WMoSe₂Te₂ (space group Pmm2), neutral selenium-on-tellurium antisite (next to 3 W), 24 atoms per supercell, pure elements as reference by r2SCAN+rVV10+SOC → E_form -0.75 eV
Hf5Te4 (space group I4/m), In substituting for Hf (13-fold site), 1 in 15 by optB88-vdW (remark: doubtful: it includes the strain energy of another functional's geometry) → substitution energy 1.68 eV
Pt₂Pd₈Bi (space group C2/m), (100) surface, 20.7 Å thick film by PBEsol → vacuum work function 5.22 eV
Zr₆CN₂ (space group P-31m), neutral native carbon interstitial, calculated in a cell of 27 atoms by r2SCAN+D3(BJ) → average DOS within approximately ±0.4 eV of the Fermi level 0.586 states/eV per atom
CrPd4, (001) film, about 8 Å thick by PBEsol (remark: not the ground state) → vacuum work function 4.93 eV
TiTaPt₂AlCu₃ (space group Pmm2) by r²SCAN (remark: doubtful: the cell and its end members may not have kept one structure) → mixing enthalpy with respect to Pmm2 TiTaPt₂Al₄ and Pmm2 TiTaPt₂Cu₄ -1.390 meV per atom
InGa₂N₂As (space group Imm2), (100) surface, 6.9 Å thick film by PET-OMat-S (machine-learned potential) → surface energy σ 0.61 J m⁻²
Ti₂Ni₃PdSi₂Ge₂ (space group C2) by r²SCAN → V/N 13.9 Å3/atom
Ag3Cu2 (space group I4/mmm), (110) surface, 7.9 Å film by r²SCAN → vacuum work function 4.31 eV
Zr₃O, (10-10)-cut slab, thickness of about 8 Å, with substitution of the outermost O by S by LDA → vacuum work function 3.20 eV
Sb₆S₂Se₂Te₅ (space group P-1), neutral selenium-on-antimony antisite (next to 1 S), calculated in a cell of 30 atoms by rVV10 → maximum host-atom displacement 0.339 angstrom
CoNi2Cu5 (space group R3m), (11-20) surface, 6.2 Å film by r²SCAN → surface energy σ 2.08 J m⁻²
Ce₂Pt₂In (space group P4/mbm) by r²SCAN → lattice constant a 7.824 angstrom, c-axis lattice parameter 3.742 angstrom, density ρ 11.38 g/cm^3, mean NN distance 2.904 angstrom, mean bond length at the Pt site for 9-fold coordination 2.992 angstrom
ZrCu₂Ga (space group Fm-3m), (110) surface, 4.3 Å thick film by HSE06 (remark: doubtful: it includes the strain energy of another functional's geometry) → surface energy σ 1.54 J m⁻²
K₅H₄F (space group Immm) by LDA → computed largest spacing between adjacent energy levels near the Fermi level 3.230 eV, computed ε(lowest unoccupied) − ε(highest occupied) 3.230 eV
Cu2HgSnSeS3 (space group Cm) by MACE-MPA-0 (machine-learned potential) → Hill-averaged shear modulus GH 19.36 GPa, E_Hill 52.08 GPa, Γ-point frequency of the computational cell's topmost phonon branch 300.3 cm^-1, mixing enthalpy with respect to I-42m Cu₂HgSnSe₄ and I-42m Cu₂HgSnS₄ 0.550 meV per atom, Poisson's ratio νH in the Hill approximation 0.345, longitudinal wave speed cL in a polycrystal 3.805 km/s
stibnite Sb₂S₃ (space group Pnma), tantalum atom occupying an antimony lattice site (5-fold site), site fraction 1/16 by MACE-MPA-0 (machine-learned potential) (remark: doubtful: it includes the strain energy of another functional's geometry) → substitution energy -0.97 eV
HfRhGe (space group P31m), Ga substituting for Ge (next to 3 Hf and 6 Rh), 1 in 9 by r2SCAN+SOC → average DOS within approximately ±0.4 eV of the Fermi level 0.529 states/eV per atom
In3GaAl3N7 (space group Cm), P substituting for N (site 7 of 7), 1 in 21 by HSE06 → computed largest spacing between adjacent energy levels near the Fermi level 1.585 eV, computed ε(lowest unoccupied) − ε(highest occupied) 1.585 eV
Au₃Cu₂Ge (space group P4/mmm) by LDA → average DOS within approximately ±0.2 eV of the Fermi level 0.321 states/eV per atom
HfZrVS₆ (space group Cm), 2D form, layer count 1 by HSEsol → ionization energy 6.69 eV
Cu6InSn (space group P-6m2) by MACE-MPA-0 (machine-learned potential) → formation enthalpy 0.01 eV per atom
InGaBP₃ (space group Cm), (010) surface, 7.3 Å thick film by HSE06 → computed bandgap 1.36 eV
Y₂Au (space group Pnma), (001) surface, 13.3 Å thick film by r²SCAN → vacuum work function 2.81 eV